Simulation summary

CsPbBr3 (R-3c, rhombohedral) by r²SCAN+rVV10 => formation energy -1.66 eV atom⁻¹
Ga4BAs5 (I-4m2, tetragonal) by LDA (remark: doubtful: it includes the strain energy of another functional's geometry) => formation energy -0.14 eV atom⁻¹
BaAgGe (P4/nmm, tetragonal) by WC => formation energy -0.44 eV atom⁻¹
TiAuIn (F-43m, cubic) by PBEsol => formation energy -0.32 eV atom⁻¹